At the r2SCAN ΔSCF level, S on Ge's site next to a vacancy of Ge in diamond-cubic Ge (Fd-3m) (at the measured lattice, charge 0, atom: S with 3 Ge at 2.42 Å, part of the defect) (remark: such values missed their lab check, which had only other elements; the ground state's spin is unsure; one k-point can split like atoms by about 0.3 eV) shows a core-level S 2p binding-energy shift (relative to S on Ge's site at charge 0) of 0.33 eV, an initial-state part of the S 2p shift (relative to S on Ge's site at charge 0) of 0.26 eV and a final-state (screening) part of the S 2p shift (relative to S on Ge's site at charge 0) of 0.07 eV. According to r2SCAN ΔSCF, S on O's site next to a vacancy of Ga in beta-Ga2O3 (C2/m) (charge -3, on the Ga site with 4 O at 1.84 to 1.87 Å, the Ga site with 4 O at 1.84 to 1.87 Å, the Ga site with 4 O at 1.84 to 1.87 Å and the O site with 3 Ga at 1.84 to 1.94 Å, atom: S with 2 Ga at 2.23 Å and 1 O at 2.88 Å, part of the defect) (remark: such values missed their lab check, which had only other elements) has a core-level S 2p binding-energy shift (relative to S on O's site at charge 0) of -2.00 eV, an initial-state part of the S 2p shift (relative to S on O's site at charge 0) of -1.90 eV and a final-state (screening) part of the S 2p shift (relative to S on O's site at charge 0) of -0.10 eV. According to PBEsol ΔSCF on r2SCAN geometries, S on As's site next to interstitial H in CuAu-I ordered InGaAs2 (P-4m2) (In and Ga in alternate (001) planes (the real alloy is mostly random), charge 0, atom: S with 1 Ga at 2.36 Å and 2 In at 2.57 Å, part of the defect) (remark: such values missed their lab check, which had only other elements; one k-point can split like atoms by about 0.3 eV) has a core-level S 2p binding-energy shift (relative to S on As's site at charge +1) of -0.67 eV. At the PBEsol ΔSCF on r2SCAN geometries level, a S_N-S_N pair in wurtzite aluminum nitride (P6₃mc, no. 186) (charge 0, atom: S with 4 Al at 2.14 to 2.25 Å, part of the defect) (remark: such values missed their lab check, which had only other elements) shows a core-level S 2p binding-energy shift (relative to S on N's site at charge +1) of -1.26 eV. According to r2SCAN ΔSCF, a S_As-Mg_Ga pair in ZB gallium arsenide (charge 0, atom: S with 3 Ga at 2.45 Å and 1 Mg at 2.49 Å, part of the defect) (remark: such values missed their lab check, which had only other elements; one k-point can split like atoms by about 0.3 eV) has a core-level S 2p binding-energy shift (relative to S on As's site at charge +1) of -0.37 eV, an initial-state part of the S 2p shift (relative to S on As's site at charge +1) of -0.56 eV and a final-state (screening) part of the S 2p shift (relative to S on As's site at charge +1) of 0.19 eV. At the PBEsol ΔSCF on r2SCAN geometries level, a S_O-Lu_Hf pair in monoclinic hafnium oxide (P2₁/c, no. 14) (charge +3, on the O site with 3 Hf at 2.04 to 2.14 Å, atom: S with 2 O at 1.58 to 1.61 Å, 3 Hf at 2.44 to 3.08 Å and 1 Lu at 2.79 Å, part of the defect) (remark: such values missed their lab check, which had only other elements) shows a core-level S 2p binding-energy shift (relative to S on O's site at charge 0) of 5.74 eV. At the HSE06 ΔSCF on r2SCAN geometries level, a vacancy of S next to a vacancy of Zn in zinc-blende ZnS (F-43m) (charge -2, atom: S with 3 Zn at 2.26 Å, 2.2 Å from the defect) (remark: such values missed their lab check, which had only other elements) shows a core-level S 2p binding-energy shift (relative to the perfect crystal) of -1.60 eV.